{"formula": "Cd2ICl3", "sg": "P-3m1", "xc": "HSEsol", "calculated least direct gap [eV]": 4.06, "calculated band gap with spin-orbit coupling [eV]": 3.81, "density [g/cm³]": 4.27, "energy above competing phases [meV/atom]": 7}
{"formula": "La2GeI2", "sg": "Pmmn", "xc": "HSE06", "calculated band gap [eV]": 0.29}